Calculated properties

With HSE06, we obtain for Ba4Sr2N3H3 (C2/m) a calculated E_gap of 2.6 eV. With HSE06, we obtain for a (110)-oriented film of RhRuTiZn (about 8 Å thick, with Ir for the outermost Rh) a calculated E_gap of 0.0 eV. With HSE06, we obtain for the (10-10) surface of TiIrP (P-62m) (16.1 Å film) a calculated E_gap of 0.0 eV. With GW (G0W0@HSE06), we obtain for a nanosheet of ClSbSe (P63mc, no. 186) (2 layers) a calculated E_gap of 1.7 eV.